Compound, System, Functional, Remark, "Mean adsorption energy per O atom, O taken from gaseous H2O minus H2, negative if exothermic [eV]"
layer of atomic O on the Ru(10-11) surface, 10.6 × 10¹⁴ O atoms/cm², rev-vdW-DF2, this method missed its lab check on pure metals, -0.22